First-principles data

Within rev-vdW-DF2, the Ti₅Si₃(0001) slab with one Ga atom substituted at the Ti site 1.1 Å below its Si/Ti-terminated surface (remark: this method missed its lab check on pure metals) is found to have an E_subst for Ga replacing Ti, with μ(Ga) = E(GaH₃, gas) − (3/2)E(H₂, gas) and μ(Ti) = E(solid Ti) per atom of 0.00 eV.

Within rev-vdW-DF2, Rh in place of one Ru atom 0.8 Å below the stepped Ru(10-15) surface (remark: this method missed its lab check on pure metals) is found to have a substitution energy of Rh for Ru relative to bulk Rh and bulk Ru of -0.23 eV and an E_segr from a like site at 3.9 Å depth to this site (negative if exothermic) of -0.21 eV.

one hydrogen atom incorporated on the cobalt sublattice of CoSi₂ at 1.9 Å below the Co/Si-terminated (110) face (H at the side of the vacancy, vacancy formation included) was studied in RPBE on rescaled rev-vdW-DF2 geometries (remark: the same calculation in rev-vdW-DF2 missed its lab check on pure metals), where its energy to substitute H for Co, with H from ½ H₂(g) and Co returned to ferromagnetic Co(s) equals 2.43 eV and its E_segr from a like site at 3.8 Å depth to this site (negative if exothermic) equals -0.06 eV.

W in place of one Si atom 4.6 Å below the Si/Ti-terminated C54-TiSi2(131) surface (axes a < b < c) was studied in BEEF-vdW on rescaled rev-vdW-DF2 geometries (remark: the same calculation in rev-vdW-DF2 missed its lab check on pure metals), where its substitution energy of W for Si relative to bulk W and bulk Si equals 2.03 eV.